First-principles data

Au3In2Sb (gold indium antimonide) (space group Cmcm), (010) facet, 3.7 Å film
functional: r2SCAN meta-GGA
mean NN distance: 2.715 Å
film thickness (nucleus to nucleus): 2.183 Å
closest atom–atom distance: 2.708 Å

Ru2CuO6 (ruthenium copper oxide) (space group P4_2/mnm), (100) facet, 4.5 Å film
functional: r2SCAN meta-GGA
mean NN distance: 1.848 Å
film thickness (nucleus to nucleus): 4.258 Å
closest atom–atom distance: 1.787 Å

(10-10) intermetallic Sc3Ru2IrAl3 surface (space group P-62m), 5.9 Å film
functional: r2SCAN meta-GGA
mean NN distance: 2.564 Å
film thickness (nucleus to nucleus): 4.487 Å
closest atom–atom distance: 2.488 Å

Zr2Ni2GaSb (zirconium nickel gallium antimonide) (space group I-42d), (110) facet, 8.4 Å film
functional: r2SCAN meta-GGA
mean NN distance: 2.493 Å
film thickness (nucleus to nucleus): 6.834 Å
closest atom–atom distance: 2.456 Å

HfWO4 (hafnium tungsten oxide) (space group P4/nmm), (100) facet, 5.3 Å film
functional: r2SCAN meta-GGA
mean NN distance: 2.052 Å
film thickness (nucleus to nucleus): 3.738 Å
closest atom–atom distance: 2.005 Å

Mg2HfZr3N6 (space group C2/m), (010) surface, 4.8 Å film
functional: r2SCAN meta-GGA
mean NN distance: 2.173 Å
film thickness (nucleus to nucleus): 3.191 Å
closest atom–atom distance: 2.148 Å

(10-10) CO2Zr6 surface (space group P-31m), 4.9 Å film
functional: r2SCAN meta-GGA
mean NN distance: 2.172 Å
film thickness (nucleus to nucleus): 3.058 Å
closest atom–atom distance: 2.135 Å

(110) intermetallic MnAgZn surface (space group P4/nmm), 7.9 Å film
functional: r2SCAN meta-GGA
mean NN distance: 2.480 Å
film thickness (nucleus to nucleus): 6.277 Å
closest atom–atom distance: 2.133 Å

(110) intermetallic Ta3VW2 surface (space group P4/mmm), 6.8 Å film
functional: r2SCAN meta-GGA
mean NN distance: 2.723 Å
film thickness (nucleus to nucleus): 4.482 Å
closest atom–atom distance: 2.667 Å

KZnP (potassium zinc phosphide), thin (11-20)-oriented layer, about 10 Å thick (on the ordered crystal's own axes), with Na for the outermost K
functional: DFT (PBEsol)
mean NN distance: 2.513 Å
thickness excluding van der Waals radii: 9.188 Å
nearest-neighbour distance from a substitution site to the rest of the slab: 2.791 Å

intermetallic TiIrAu, thin (100)-oriented layer, about 13 Å thick (on the ordered crystal's own axes), with Cu for the outermost Au
functional: DFT (PBEsol)
mean NN distance: 2.589 Å
thickness excluding van der Waals radii: 11.30 Å
nearest-neighbour distance from a substitution site to the rest of the slab: 2.611 Å

(100) CoPS surface (space group P2_1/c), 10.7 Å film
functional: r2SCAN meta-GGA
mean NN distance: 2.160 Å
film thickness (nucleus to nucleus): 9.006 Å
closest atom–atom distance: 2.130 Å

MnCoGa (space group I4mm), (100) surface, 4.4 Å film
functional: DFT (PBEsol)
mean NN distance: 2.420 Å
film thickness (nucleus to nucleus): 3.049 Å
closest atom–atom distance: 2.299 Å

PbHfO3 (lead hafnium oxide) (space group C2/m), (110) facet, 3.7 Å film
functional: HSE06 hybrid DFT
mean NN distance: 2.054 Å
film thickness (nucleus to nucleus): 2.801 Å
closest atom–atom distance: 1.943 Å

CoNi3 (space group R-3m), (10-10) surface, 4.9 Å film
functional: r2SCAN meta-GGA
mean NN distance: 2.391 Å
film thickness (nucleus to nucleus): 4.100 Å
closest atom–atom distance: 2.362 Å

InSbSe (space group Cm), nanosheet, 1 layer
functional: HSE06+D3
mean NN distance: 2.695 Å
thickness excluding van der Waals radii: 4.226 Å
lattice parameter along the a axis: 4.064 Å
b: 6.855 Å

ordered Ba0.75Ca0.25, thin (110)-oriented layer, about 14 Å thick, with Eu for the outermost Ba
functional: DFT (PBEsol)
mean NN distance: 3.834 Å
thickness excluding van der Waals radii: 9.600 Å
nearest-neighbour distance from a substitution site to the rest of the slab: 3.764 Å

CaY2O2 (space group I4/mmm), (100) surface, 7.8 Å film
functional: r2SCAN meta-GGA
mean NN distance: 2.430 Å
film thickness (nucleus to nucleus): 6.659 Å
closest atom–atom distance: 2.158 Å

intermetallic HfPtNiIn, thin (110)-oriented layer, about 9 Å thick, with Ga for the outermost In
functional: DFT (PBEsol)
mean NN distance: 2.588 Å
thickness excluding van der Waals radii: 6.743 Å
nearest-neighbour distance from a substitution site to the rest of the slab: 2.583 Å

AgZnPO4 (space group I-4), (100) surface, 12.8 Å film
functional: HSE06 hybrid DFT
mean NN distance: 1.699 Å
film thickness (nucleus to nucleus): 12.32 Å
closest atom–atom distance: 1.498 Å

(100) intermetallic CaNi4Sn6 surface (space group I-42m), 10.1 Å film
functional: r2SCAN meta-GGA
mean NN distance: 2.559 Å
film thickness (nucleus to nucleus): 9.240 Å
closest atom–atom distance: 2.409 Å

Ta2RuCoSi2 (tantalum ruthenium cobalt silicide) (space group R-3m), (11-20) facet, 3.9 Å film
functional: r2SCAN meta-GGA
mean NN distance: 2.291 Å
film thickness (nucleus to nucleus): 2.421 Å
closest atom–atom distance: 2.274 Å

(11-20) hexagonal Si2V surface, 9.8 Å film
functional: r2SCAN meta-GGA
mean NN distance: 2.456 Å
film thickness (nucleus to nucleus): 8.999 Å
closest atom–atom distance: 2.395 Å

PtGe2 (platinum germanide) (space group Fm-3m), (111) facet, 10.4 Å film
functional: r2SCAN meta-GGA
mean NN distance: 2.563 Å
film thickness (nucleus to nucleus): 8.511 Å
closest atom–atom distance: 2.528 Å

(110) intermetallic Ti2Ru3Ni2Al3 surface (space group P4mm), 4.3 Å film
functional: r2SCAN meta-GGA
mean NN distance: 2.455 Å
film thickness (nucleus to nucleus): 2.205 Å
closest atom–atom distance: 2.425 Å

VPt5Ni6 (space group Immm), (001) surface, 16.9 Å film
functional: DFT (PBEsol)
mean NN distance: 2.524 Å
film thickness (nucleus to nucleus): 14.98 Å
closest atom–atom distance: 2.419 Å

(101) intermetallic LaCu2Zn4 surface (space group I4/mmm), 8.0 Å film
functional: r2SCAN meta-GGA
mean NN distance: 2.559 Å
film thickness (nucleus to nucleus): 6.796 Å
closest atom–atom distance: 2.436 Å

(100) ordered Ta0.5Nb1.5C surface (space group Pmn2_1), 7.7 Å film
functional: r2SCAN meta-GGA
mean NN distance: 2.122 Å
film thickness (nucleus to nucleus): 6.186 Å
closest atom–atom distance: 2.045 Å

(101) intermetallic Ti5Ga3 surface (space group I4/mcm), 11.1 Å film
functional: r2SCAN meta-GGA
remark: doubtful
mean NN distance: 2.630 Å
film thickness (nucleus to nucleus): 9.835 Å
closest atom–atom distance: 2.495 Å

ordered MoS0.6Se1.4 (space group Cm), nanosheet, 1 layer
functional: r2SCAN+D3(BJ)
mean NN distance: 2.464 Å
thickness excluding van der Waals radii: 3.429 Å
lattice parameter along the a axis: 3.264 Å
b: 28.22 Å

(100) B2CNi2Yb surface (space group I4/mmm), 3.5 Å film
functional: r2SCAN meta-GGA
mean NN distance: 1.783 Å
film thickness (nucleus to nucleus): 1.651 Å
closest atom–atom distance: 1.453 Å

(010) intermetallic SrSn5 surface (space group Immm), 13.9 Å film
functional: r2SCAN meta-GGA
mean NN distance: 3.076 Å
film thickness (nucleus to nucleus): 13.74 Å
closest atom–atom distance: 2.955 Å